Si27.1Sr14.6O37.3N21 glass by r2SCAN with HSE06's shift (remark: a learned potential made the glass) -> calculated Tauc bandgap Eg 5.048 eV, index of refraction (n) for 633 nm light 1.761
Zr-La-Si-O glass (cation ratio Zr:La:Si = 54:25:21) by r2SCAN with HSE06's shift (remark: a learned potential made the glass) -> calculated Tauc bandgap Eg 5.304 eV, index of refraction (n) for 633 nm light 2.025
Si32.9Ca8.8O25.7N32.7 glass by r2SCAN with HSE06's shift (remark: a learned potential made the glass) -> calculated Tauc bandgap Eg 5.020 eV, index of refraction (n) for 633 nm light 1.825
Si23.7Al13.9O50.5N11.9 glass by r2SCAN with HSE06's shift (remark: a learned potential made the glass) -> calculated Tauc bandgap Eg 5.844 eV, index of refraction (n) for 633 nm light 1.633
Si35.9Ca4.9O24.3N34.9 glass by r2SCAN with HSE06's shift (remark: a learned potential made the glass) -> calculated Tauc bandgap Eg 4.756 eV, index of refraction (n) for 633 nm light 1.842
Zn/Ta-doped TiO2 glass (17 cation % Zn and 7 cation % Ta) by r2SCAN with HSE06's shift (remark: a learned potential made the glass) -> calculated Tauc bandgap Eg 4.039 eV, index of refraction (n) for 633 nm light 2.368
amorphous Ge49Sb9S21Te21 by r2SCAN with HSE06's shift (remark: a learned potential made the glass; this method failed a lab check: Tauc gap, between like materials) -> calculated Tauc bandgap Eg 0.475 eV
La-Ti-Zr-O glass (cation ratio La:Ti:Zr = 37:32:31) by r2SCAN with HSE06's shift (remark: a learned potential made the glass) -> calculated Tauc bandgap Eg 4.653 eV, index of refraction (n) for 633 nm light 2.137
K-doped SiO2 glass (22 cation % K) by r2SCAN with HSE06's shift (remark: a learned potential made the glass) -> calculated Tauc bandgap Eg 6.574 eV, index of refraction (n) for 633 nm light 1.470
Ba-Ti-Te-O glass (cation ratio Ba:Ti:Te = 31:10:59) by r2SCAN with HSE06's shift (remark: a learned potential made the glass) -> calculated Tauc bandgap Eg 3.912 eV, index of refraction (n) for 633 nm light 2.001
Hf20.1Zr9.5Si5.6O53.1N11.7 glass by r2SCAN with HSE06's shift (remark: a learned potential made the glass) -> calculated Tauc bandgap Eg 3.945 eV, index of refraction (n) for 633 nm light 2.179
Ta-Zr-Ge-O glass (cation ratio Ta:Zr:Ge = 40:40:20) by r2SCAN with HSE06's shift (remark: a learned potential made the glass) -> calculated Tauc bandgap Eg 4.946 eV, index of refraction (n) for 633 nm light 2.059
Ta-Y-Zr-O glass (cation ratio Ta:Y:Zr = 58:34:8) by r2SCAN with HSE06's shift (remark: a learned potential made the glass) -> calculated Tauc bandgap Eg 4.891 eV, index of refraction (n) for 633 nm light 2.073
amorphous Si58Ge33B9 oxide by r2SCAN with HSE06's shift (remark: a learned potential made the glass) -> calculated Tauc bandgap Eg 5.870 eV, index of refraction (n) for 633 nm light 1.506
arsenic-tellurium-selenium glass (32 at.% As, 25 at.% Te and 43 at.% Se) by r2SCAN with HSE06's shift (remark: a learned potential made the glass; this method failed a lab check: Tauc gap, between like materials) -> calculated Tauc bandgap Eg 1.097 eV
germanium-silicon-selenium glass (23 at.% Ge, 38 at.% Si and 39 at.% Se) by r2SCAN with HSE06's shift (remark: a learned potential made the glass; this method failed a lab check: Tauc gap, between like materials) -> calculated Tauc bandgap Eg 1.314 eV
amorphous Al83Zr17 oxide by r2SCAN with HSE06's shift (remark: a learned potential made the glass) -> calculated Tauc bandgap Eg 5.622 eV, index of refraction (n) for 633 nm light 1.798
Ba-doped Ta2O5 glass (16 cation % Ba) by r2SCAN with HSE06's shift (remark: a learned potential made the glass) -> calculated Tauc bandgap Eg 4.767 eV, index of refraction (n) for 633 nm light 2.026
gallium-germanium-selenium glass (21 at.% Ga, 39 at.% Ge and 40 at.% Se) by r2SCAN with HSE06's shift (remark: a learned potential made the glass; this method failed a lab check: Tauc gap, between like materials) -> calculated Tauc bandgap Eg 0.841 eV
arsenic-selenium-sulfur glass (6 at.% As, 68 at.% Se and 26 at.% S) by r2SCAN with HSE06's shift (remark: a learned potential made the glass; this method failed a lab check: Tauc gap, between like materials) -> calculated Tauc bandgap Eg 1.595 eV
SiSb3Se6 glass by r2SCAN with HSE06's shift (remark: a learned potential made the glass; this method failed a lab check: Tauc gap, between like materials) -> calculated Tauc bandgap Eg 1.572 eV
Zr-Ti-Nb-O glass (cation ratio Zr:Ti:Nb = 57:31:12) by r2SCAN with HSE06's shift (remark: a learned potential made the glass) -> calculated Tauc bandgap Eg 4.316 eV, index of refraction (n) for 633 nm light 2.259
Al-Sr-La-O glass (cation ratio Al:Sr:La = 50:38:12) by r2SCAN with HSE06's shift (remark: a learned potential made the glass) -> calculated Tauc bandgap Eg 5.252 eV, index of refraction (n) for 633 nm light 1.747
amorphous Ta67Hf18Si15 oxide by r2SCAN with HSE06's shift (remark: a learned potential made the glass) -> calculated Tauc bandgap Eg 4.850 eV, index of refraction (n) for 633 nm light 2.001
germanium-arsenic-tellurium-selenium glass (11 at.% Ge, 14 at.% As, 27 at.% Te and 48 at.% Se) by r2SCAN with HSE06's shift (remark: a learned potential made the glass; this method failed a lab check: Tauc gap, between like materials) -> calculated Tauc bandgap Eg 1.195 eV
ITZO glass (Sn:Zn:In = 65:19:16) by r2SCAN with HSE06's shift (remark: a learned potential made the glass) -> calculated Tauc bandgap Eg 2.167 eV, index of refraction (n) for 633 nm light 2.078
germanium-tellurium-selenium glass (31 at.% Ge, 37 at.% Te and 32 at.% Se) by r2SCAN with HSE06's shift (remark: a learned potential made the glass; this method failed a lab check: Tauc gap, between like materials) -> calculated Tauc bandgap Eg 0.776 eV
germanium-antimony-selenium glass (5 at.% Ge, 39 at.% Sb and 56 at.% Se) by r2SCAN with HSE06's shift (remark: a learned potential made the glass; this method failed a lab check: Tauc gap, between like materials) -> calculated Tauc bandgap Eg 1.161 eV
amorphous Ge20Te51Se29 by r2SCAN with HSE06's shift (remark: a learned potential made the glass; this method failed a lab check: Tauc gap, between like materials) -> calculated Tauc bandgap Eg 0.837 eV
amorphous Si53Na26Al21 oxide by r2SCAN with HSE06's shift (remark: a learned potential made the glass) -> calculated Tauc bandgap Eg 6.262 eV, index of refraction (n) for 633 nm light 1.495
Ga-doped ZrO2 glass (17 cation % Ga) by r2SCAN with HSE06's shift (remark: a learned potential made the glass) -> calculated Tauc bandgap Eg 5.131 eV, index of refraction (n) for 633 nm light 2.157
silicon-antimony-tellurium glass (11 at.% Si, 49 at.% Sb and 40 at.% Te) by r2SCAN with HSE06's shift (remark: a learned potential made the glass; this method failed a lab check: Tauc gap, between like materials) -> calculated Tauc bandgap Eg 0.474 eV